First-principles data

r²SCAN gives a Sn substitutional on In (Sn_{In}) (site 6 of 6) in In6N5P in No. 156 (16.7% Sn substitution) an average DOS within approximately ±0.4 eV of the Fermi level of 0.141 states/eV per atom.